Calculated properties

wurtzite BeSe (P63mc) was studied in r²SCAN, where its formation energy equals -0.93 eV/atom.

Within r²SCAN, Mg3TeO6 (R3) is found to have a highest polar longitudinal frequency of 771 cm-1.

pyrite-type SnN2 (at 600 K) was studied in r²SCAN, where its cubic forces at classical thermal displacements percent of harmonic equals 17, its four phonon percent of heat carrying phonons scattering equals 5 and its tunnelling percent of conductivity equals 1.

Zn2GeSiN4 (I-4) (at 300 K) was studied in r²SCAN, where its lattice thermal conductivity (a) equals 52 W/(m K), its lattice thermal conductivity (b) equals 52 W/(m K) and its lattice thermal conductivity (c) equals 57 W/(m K).

YMoN3 (Pmc2_1) was studied in r²SCAN, where its rms displacement at 298 K (N, a) equals 0.082 Å, its rms displacement at 298 K (N, b) equals 0.081 Å and its rms displacement at 298 K (N, c) equals 0.090 Å.

BaSr2As2 (P-3m1) (at 600 K) was studied in r²SCAN+rVV10, where its lattice thermal conductivity (a) equals 1.1 W/(m K), its lattice thermal conductivity (b) equals 1.1 W/(m K) and its lattice thermal conductivity (c) equals 1.1 W/(m K).

pyrochlore Mn2In2O7 was studied in r²SCAN+U and HSE06, where its strongest infrared line equals 468 cm-1, its strongest infrared line's intensity equals 6466 km/mol, its total infrared intensity equals 11752 km/mol and its highest polar longitudinal frequency equals 734 cm-1.

Within r²SCAN, InGa7As8 (F-43m) (remark: signs depend on the cell's orientation) is found to have a piezoelectric strain coefficient (d14) of -4.1 pC/N.

ikunolite (Bi4S3) was studied in r²SCAN+rVV10, where its rms displacement along one axis at 298 K (Bi) equals 0.127 Å and its rms displacement along one axis at 298 K (S) equals 0.122 Å.

Within HSE06 with spin–orbit coupling, hole transport in ordered Ga0.5Al1.5O3 (P-1) is found to have a Seebeck coefficient at 900 K (doping 1e+18 per cm³) of 797 μV/K, a Seebeck coefficient at 900 K (doping 1e+19 per cm³) of 599 μV/K, a Seebeck coefficient at 900 K (doping 1e+20 per cm³) of 400 μV/K and a Seebeck coefficient at 900 K (doping 1e+21 per cm³) of 205 μV/K.

Holes in anti-Ruddlesden-Popper Ba4Sb2O (I4/mmm) was studied in HSE06 with spin–orbit coupling, where its Seebeck coefficient at 300 K (doping 1e+18 per cm³) equals 393 μV/K, its Seebeck coefficient at 300 K (doping 1e+19 per cm³) equals 206 μV/K, its Seebeck coefficient at 300 K (doping 1e+20 per cm³) equals 64 μV/K and its Seebeck coefficient at 300 K (doping 1e+21 per cm³) equals 25 μV/K.

zirconium phosphate sulfate (Cc) was studied in r²SCAN, where its elastic constant (C46) equals -12.6 GPa.

Within r²SCAN, C3H5NO2SZn (P212121) is found to have a powder d of 0.41 pm/V, a largest d with pump and harmonic polarised alike of 0.56 pm/V and a Miller ratio of 0.039 pm/V.

Al2VCl8 (C2/c) was studied in r²SCAN+U+rVV10, where its formation energy equals -1.71 eV/atom.

Within r²SCAN, Ca2Al2O5 (Ima2) (at 600 K) is found to have a median free path (heat carriers) of 9.3 nm, a median speed (heat carriers) of 4.5 km/s and a median lifetime (heat carriers) of 1.9 ps.

Within r²SCAN, CsTi3O(PO4)(P2O7)2 (Cm) (remark: without LO-TO splitting) is found to have a highest zone-center phonon frequency of 1246 cm-1.